First-principles data

Within DFT-PBEsol, N segregated at the Σ5 (310)[001] symmetric tilt grain boundary in fcc Ir (solute coverage of one atom per 0.94 nm²) (remark: the same calculation in r2SCAN missed its lab check) is found to have a segregation energy at the most stable site, relative to an interstitial site in bulk Ir (negative = favorable segregation) of -1.68 eV.
Within DFT (r2SCAN), H at the Ir/TiN coincidence phase boundary with (111) planes facing each other and N-terminated TiN (areal solute density 1/1.02 nm⁻², commensurate 16:13 surface cells, θ = 13.9°, ε(TiN) = 0.8%, 0.8%) (remark: not checked against measurements; an idealized interface, with no sites tried inside the TiN) is found to have a segregation energy at the most stable site, relative to an interstitial site in bulk Ir (negative = favorable segregation) of -1.16 eV.